Computed values

β-trisilicon tetranitride, vacancy-phosphorus pair (Vac_Si–P_Si), q = -3 by r²SCAN (remark: such values missed their lab check) -> initial-state shift in N 1s core-electron binding energy (ΔCEBE) from its perfect-crystal value, for a single atom 1.1 Å from the defect center -2.61 eV, initial-state shift in N 1s core-electron binding energy (ΔCEBE) from its perfect-crystal value, for a single atom 1.8 Å from the defect center -1.00 eV, initial-state N 1s core-level binding-energy shift relative to the perfect crystal, averaged over 2 atoms 2.1 Å from the defect center -0.71 eV, initial-state shift in Si 2p core-electron binding energy (ΔCEBE) from its perfect-crystal value, for a single atom 2.7 Å from the defect center -1.61 eV, initial-state shift in N 1s core-electron binding energy (ΔCEBE) from its perfect-crystal value, for a single atom 3.0 Å from the defect center -3.52 eV, initial-state Si 2p core-level binding-energy shift relative to the perfect crystal, averaged over 2 atoms 3.0 Å from the defect center -0.99 eV